DFT results

SrPbHf2O6 in No. 123; DFT-PBEsol; volume per atom: 14 Å3/atom
Ru2NiAl2 in No. 107, [001] axis strained uniaxially by +1.2%; DFT-r2SCAN; volume per atom: 13 Å3/atom